DFT results

[Pd(C6H4N3)(H2O)3]⁺ in aqueous solution, square planar, singlet, ligand bound by 1 ring N; ligand, in any protonation state: benzotriazole by B3LYP-D4/C-PCM with no outer waters => bond distance d(O–H) for the H with the most positive atomic charge 0.974 angstrom, zero-point energy 455.2 kJ mol⁻¹, number of atoms directly bonded to the palladium atom 4
uncharged aqueous species [Zr(C2H2O3)(OH)2(H2O)3], distorted pentagonal bipyramidal, singlet, ligand bound by 1 alcohol O and 1 carboxyl O; ligand, in any protonation state: glycolate by B3LYP-D4/C-PCM with no outer waters => bond distance d(O–H) for the H with the most positive atomic charge 0.971 angstrom, zero-point energy 374.2 kJ mol⁻¹, number of atoms directly bonded to the zirconium atom 7
uncharged aqueous species [BiF3(H2O)2], distorted square-pyramidal geometry, singlet state by B3LYP-D4/C-PCM with no outer waters => bond distance d(O–H) for the H with the most positive atomic charge 0.972 angstrom, zero-point energy 134.4 kJ mol⁻¹, number of atoms directly bonded to the bismuth atom 5
aqueous [Fe(C5HF6O2)(H2O)4]²⁺ ion, octahedral, sextet, ligand bound by 2 carbonyl O; ligand, in any protonation state: hexafluoroacetylacetonate by B3LYP-D4/C-PCM with no outer waters => bond distance d(O–H) for the H with the most positive atomic charge 0.974 angstrom, zero-point energy 431.4 kJ mol⁻¹, number of atoms directly bonded to the iron atom 6
[Al(C2O4)(H2O)4]⁺ in aqueous solution, octahedral, singlet, ligand bound by 2 carboxyl O; ligand, in any protonation state: oxalate by B3LYP-D4/C-PCM with no outer waters => bond distance d(O–H) for the H with the most positive atomic charge 0.973 angstrom, zero-point energy 339.6 kJ mol⁻¹, number of atoms directly bonded to the aluminum atom 6
[Ta(O2)(OH)5]2- (solvent: water), distorted pentagonal bipyramidal, singlet, ligand bound by 2 O; ligand, in any protonation state: peroxide by B3LYP-D4/C-PCM with no outer waters => bond distance d(O–H) for the H with the most positive atomic charge 0.967 angstrom, zero-point energy 181.6 kJ mol⁻¹, number of atoms directly bonded to the tantalum atom 7
C3H3O4⁻ in aqueous solution, singlet, closed by a hydrogen bond from an acidic OH to another of its oxygens, protonated at carboxyl O; ligand, in any protonation state: malonate by B3LYP-D4/C-PCM with no outer waters => bond distance d(O–H) for the H with the most positive atomic charge 1.051 angstrom, zero-point energy 165.1 kJ mol⁻¹
aqueous [ScCl(H2O)7]²⁺ ion, square-antiprismatic geometry, singlet state by B3LYP-D4/C-PCM with no outer waters => bond distance d(O–H) for the H with the most positive atomic charge 0.971 angstrom, zero-point energy 459.8 kJ mol⁻¹, number of atoms directly bonded to the scandium atom 8
[Cu(NH3)2(OH)(H2O)2]⁺ in aqueous solution, square pyramidal, doublet by B3LYP-D4/C-PCM with no outer waters => bond distance d(O–H) for the H with the most positive atomic charge 0.972 angstrom, zero-point energy 360.2 kJ mol⁻¹, number of atoms directly bonded to the copper atom 5
uncharged aqueous species [Au(NO3)(H2O)], linear, singlet, ligand bound by 1 O; ligand, in any protonation state: nitrate by B3LYP-D4/C-PCM with no outer waters => bond distance d(O–H) for the H with the most positive atomic charge 0.975 angstrom, zero-point energy 107.1 kJ mol⁻¹, number of atoms directly bonded to the gold atom 2
aqueous [Ni(CH4N2S)(H2O)5]²⁺ ion, octahedral, triplet, ligand bound by 1 S; ligand, in any protonation state: thiourea by B3LYP-D4/C-PCM with no outer waters => bond distance d(O–H) for the H with the most positive atomic charge 0.972 angstrom, zero-point energy 491.0 kJ mol⁻¹, number of atoms directly bonded to the nickel atom 6
aqueous [La(C2H4NO2)(H2O)8]²⁺ ion, tricapped trigonal prismatic, singlet, ligand bound by 1 carboxyl O; ligand, in any protonation state: glycinate by B3LYP-D4/C-PCM with no outer waters => bond distance d(O–H) for the H with the most positive atomic charge 0.970 angstrom, zero-point energy 680.8 kJ mol⁻¹, number of atoms directly bonded to the lanthanum atom 9
aqueous [MoO2(OH)(H2O)3]⁺, distorted octahedral, singlet by B3LYP-D4/C-PCM with no outer waters => bond distance d(O–H) for the H with the most positive atomic charge 0.974 angstrom, zero-point energy 247.7 kJ mol⁻¹, number of atoms directly bonded to the molybdenum atom 6
[Pd(NO3)(H2O)3]⁺ in aqueous solution, square planar, singlet, ligand bound by 1 O; ligand, in any protonation state: nitrate by B3LYP-D4/C-PCM with no outer waters => bond distance d(O–H) for the H with the most positive atomic charge 0.975 angstrom, zero-point energy 244.6 kJ mol⁻¹, number of atoms directly bonded to the palladium atom 4
uncharged aqueous species [Si(H3SiO4)(OH)3], tetrahedral, singlet, ligand bound by 1 O, protonated at O ×3; ligand, in any protonation state: silicate by B3LYP-D4/C-PCM with no outer waters => bond distance d(O–H) for the H with the most positive atomic charge 0.969 angstrom, zero-point energy 236.9 kJ mol⁻¹, number of atoms directly bonded to the silicon atom 4
aqueous [B(HO2)(OH)2], trigonal planar, singlet, ligand bound by 1 O, protonated at O; ligand, in any protonation state: peroxide by B3LYP-D4/C-PCM with no outer waters => bond distance d(O–H) for the H with the most positive atomic charge 0.976 angstrom, zero-point energy 133.4 kJ mol⁻¹, number of atoms directly bonded to the boron atom 3
uncharged aqueous species [TiCl3(OH)(H2O)2], S = 0 state in a distorted octahedral environment by B3LYP-D4/C-PCM with no outer waters => bond distance d(O–H) for the H with the most positive atomic charge 0.972 angstrom, zero-point energy 171.1 kJ mol⁻¹, number of atoms directly bonded to the titanium atom 6
aqueous [Bi(NH3)2(OH)(H2O)3]²⁺, roughly octahedral, singlet by B3LYP-D4/C-PCM with no outer waters => bond distance d(O–H) for the H with the most positive atomic charge 0.971 angstrom, zero-point energy 417.6 kJ mol⁻¹, number of atoms directly bonded to the bismuth atom 6
aqueous [Co(H2O)6]²⁺ ion, octahedral coordination, spin quartet by B3LYP-D4/C-PCM with no outer waters => bond distance d(O–H) for the H with the most positive atomic charge 0.971 angstrom, zero-point energy 384.8 kJ mol⁻¹, ν_sym(Co–ligand) in the harmonic approximation 346 cm⁻¹, number of atoms directly bonded to the cobalt atom 6
[Zn(C5H7O2)(H2O)4]⁺ in aqueous solution, octahedral, singlet, ligand bound by 2 carbonyl O; ligand, in any protonation state: acetylacetonate by B3LYP-D4/C-PCM with no outer waters => bond distance d(O–H) for the H with the most positive atomic charge 0.971 angstrom, zero-point energy 545.4 kJ mol⁻¹, number of atoms directly bonded to the zinc atom 6
[WO2(C2H3O2)2(OH)2]2- (solvent: water), distorted octahedral, singlet, ligand bound by 2 carboxyl O; ligand, in any protonation state: acetate by B3LYP-D4/C-PCM with no outer waters => bond distance d(O–H) for the H with the most positive atomic charge 0.969 angstrom, zero-point energy 349.8 kJ mol⁻¹, number of atoms directly bonded to the tungsten atom 6
[Cu(C6H5O2)(H2O)3]⁺ in aqueous solution, square pyramidal, doublet, ligand bound by 1 phenolic O and 1 phenolic OH, protonated at coordinated phenolic O; ligand, in any protonation state: catecholate by B3LYP-D4/C-PCM with no outer waters => bond distance d(O–H) for the H with the most positive atomic charge 0.972 angstrom, zero-point energy 450.3 kJ mol⁻¹, number of atoms directly bonded to the copper atom 5
uncharged aqueous species [Ta(C3H2O4)(OH)3(H2O)], distorted octahedral, singlet, ligand bound by 2 carboxyl O; ligand, in any protonation state: malonate by B3LYP-D4/C-PCM with no outer waters => bond distance d(O–H) for the H with the most positive atomic charge 0.972 angstrom, zero-point energy 306.2 kJ mol⁻¹, number of atoms directly bonded to the tantalum atom 6
[Ru(NO3)2(H2O)4]⁺ in aqueous solution, octahedral, doublet, ligand bound by 2 O; ligand, in any protonation state: nitrate by B3LYP-D4/C-PCM with no outer waters => bond distance d(O–H) for the H with the most positive atomic charge 0.974 angstrom, zero-point energy 358.0 kJ mol⁻¹, number of atoms directly bonded to the ruthenium atom 6